Computed values

## hexagonal niobium molybdenum carbide (NbMoC2) (space group P63/mmc)
PBEsol+DMFT results
largest lasting moment of a d shell in the paramagnet: 0.226 μB
largest instantaneous moment of a d shell: 1.745 μB
mass enhancement of the quasiparticles: 1.153

## BaSrC4 (space group C2/m), 2 + 2 superlattice
PET-OMat-S+D3(BJ) (machine-learned potential) results
formation energy: 0.0 eV per atom

## cubic lanthanum aluminum iron oxide (La2AlFeO6) (space group Fm-3m), superlattice period 1 + 1
DFT-PBEsol results
remark: doubtful: the run may have ended in a false, metastable or unconverged electronic or spin state
volume: 11 Å³ per atom

## ScNiGa (space group Imma)
SevenNet-l3i5 (machine-learned potential) results
volume: 15 Å³ per atom